Calculated properties

Q: What does RPBE//r2SCAN+rVV10 give for the etch step *RuF4 + *F → RuF5(g) (the Ru is an adatom, and takes F from the terrace) on Ru(0001) with a terrace F coverage of 8.9 nm⁻² (1.01 nm² cell) (remark: not checked against measurements; the open-shell product is less sure)?
A: The E_a,overall (largest rise from any state to a later one, incl. desorption) is 1.17 eV.

Task: estimate the transition-state theory on HSE06-D3(BJ)//r2SCAN+rVV10 result for bis(ethylcyclopentadienyl)ruthenium adsorbed on a full inhibitor layer of butyl(dimethylamino)dimethylsilane (bound by SiMe2(nBu)(NMe2) + H* → SiC6H15* + C2H7N; 0.7 per nm²) on methylated amorphous SiO2 (a model of SiOCH), with 2.8 Si-CH3 and 1.4 OH per nm² (1.45 nm² cell) (remark: not checked against measurements; one patch of a glass that a learned potential made; the slab may have a lower form; with estimated vibrations).
Answer: Arrhenius E_des for intact molecular desorption at 250 °C 0.67 eV, log10 k_des (k_des in s⁻¹) for desorption of the intact molecule at 150 °C 10.3, log10 k_des (k_des in s⁻¹) for desorption of the intact molecule at 250 °C 11.8 and log10 k_des (k_des in s⁻¹) for desorption of the intact molecule at 350 °C 12.8